Simulation summary

| Crystal | System | Method | Remark | Result |
|---|---|---|---|---|
| O interstitial inside the layer of free-standing monolayer 2H-MoSe2 | - | dielectric-dependent range-separated hybrid r²SCAN | - | favored charge state with the Fermi energy at the gap centre 0.00 e; largest stable q (signed) 1 e; most negative stable charge state -1 e |
| OH-terminated amorphous Al2O3 (7.2 OH nm⁻²) | (2,4-dimethylpentadienyl)(ethylcyclopentadienyl)ruthenium adsorbed, cell footprint 1.11 nm² | transition-state theory on ωB97M-V//r²SCAN+rVV10 | not checked against measurements; one patch of a glass that a learned potential made; the slab has a lower form | activation energy for molecular desorption from the Arrhenius equation at 250 °C 1.22 eV; log10(k_des/s⁻¹) for molecular desorption at 150 °C 3.7; log10(k_des/s⁻¹) for molecular desorption at 250 °C 6.5; log10(k_des/s⁻¹) for molecular desorption at 350 °C 8.4; log10(k_des/s⁻¹) for molecular desorption at 450 °C 9.7 |
| reactant complex of the gas-phase protolysis MoH2Cp2 + HCl → MoH2CpCl + CpH | spin multiplicity 1 | PW6B95-D3(BJ)//ωB97X-D3(BJ) | not checked against measurements | enthalpy change from the free reactants at 298 K -32.6 kJ/mol |
| fluorinated wurtzite ZnO(0001), with 5.6 bridging F per nm² | etch step *ZnF + HF(g) → *ZnF-F + H (on 1 O) (HF splitting its H-F bond), site with four O–Zn bonds (1.93, 1.93, 1.93, 1.98 Å) on one O in the starting structure, 1.08 nm² per cell | r²SCAN+rVV10 | the polar slab has an unscreened field | ΔE_ZPE, adsorbed reactant to TS -0.06 eV; vibrational zero-point correction to the saddle-point energy relative to the infinitely separated reactants -0.01 eV; ZPE correction to the reactant adsorption energy 0.05 eV; zero-point energy correction to the reaction energy relative to the separated reactants 0.09 eV |
| the reaction Ni(CH2CHCH2)Cp(g) + AlI3(g) → NiAl(s) + 8/5 CpH(g) + 13/10 I2(g) + 2/5 HI(g) | - | ωB97M(2) with measured sublimation enthalpies and rev-vdW-DF2's formation energy of the solid | the same calculation in ωB97M-V missed its lab check | ΔH(298 K) of reaction 2.92 eV |
| the gas-phase dissociative electron attachment e⁻ + PtOCl2 → PtCl2⁻ + O | - | r²SCAN-D4//ωB97X-D3(BJ) | not checked against measurements; a ground state's spin is unsure | reaction threshold energy from thermochemistry at 0 K -0.29 eV |
| Al(CH3)2Cp adsorbed on Al/Co-terminated CoAl(110) | - | r²SCAN+rVV10//rev-vdW-DF2 | the same calculation in rev-vdW-DF2 missed its lab check on binding energies; some starts fell apart, so it may be short-lived; the slab's lower magnetic state isn't used | harmonic Gibbs free energy of adsorption at 10 Pa and 200 °C -0.88 eV; harmonic Gibbs free energy of adsorption at 10 Pa and 300 °C -0.55 eV; harmonic Gibbs free energy of adsorption at 10 Pa and 400 °C -0.21 eV |
| [Zr(NO2)(OH)3(H2O)2] species in an aqueous medium | distorted octahedral, singlet, ligand bound by 1 O; ligand, in any protonation state: nitrite | ωB97M-V/SMD//B3LYP-D4 with no outer waters | - | Wiberg bond order between zirconium and the coordinating oxygen of the ligand 0.36; smallest Wiberg bond order among the Zr–OH bonds 0.86; Zr–OH Wiberg bond order (highest value) 0.90; minimum Zr–water Wiberg bond order 0.28; highest WBI among the Zr–H2O bonds 0.33 |
| gas-phase reaction Hf(NMe2)3(O2CH) → HfH(NMe2)3 + CO2 | - | ωB97M(2)//PBE0-D3(BJ) | not checked against measurements | reaction enthalpy at 298 K 177.6 kJ/mol |
| Si(100)-(2×1) with two H per dimer, one on each dimer atom | reaction Si-H* + Hf(MeCp)2Me(OMe) → Si-OMe* + HfH(MeCp)2Me (Hf(MeCp)2Me(OMe) = methoxo(methyl)bis(methylcyclopentadienyl)hafnium), cell footprint 1.18 nm² | ωB97M-V//r²SCAN+rVV10 | not checked against measurements | reaction energy between isolated reactants and isolated products 0.59 eV |
| clean C54-TiSi2(001) slab | F atom (bonded to Ti of the surface) of adsorbed atomic F, areal coverage of 0.64 per square nanometer | r²SCAN ΔSCF on r²SCAN+rVV10 geometries | its lab check passed, but had no case like this; the thin slab distorts; the surface is metastable, as it has a lower form | F 1s core-level binding energy (CLBE, Fermi-level reference, aligned to one measured peak) 683.79 eV |
| ZrO2, tetragonal, S.G. P42/nmc, 6.25% of cation sites occupied by Ti | in-plane lattice fixed to the polar phase's (001) plane at -3% biaxial strain, most stable orientation of this phase, one Zr30Ti2O64 special quasirandom structure | HSE06 on r²SCAN+rVV10 geometries | not checked against measurements | highest occupied level relative to that of the polar Pca2_1 film, aligned at the anions -0.14 eV; ΔEC relative to the polar Pca21 film (aligned at the anions) 0.28 eV |